[DFT (r2SCAN)] SiO2/Si(001) interface, Si dangling bond (backed by three Si, a model of the Pb1 centre) with added OH near the interface, 0.7 Å into the Si from interface 2 (remark: one site in one model; shallow levels aren't counted; a lower structure may be missing): equilibrium charge state for any Fermi level position in the Si gap = 0.00 e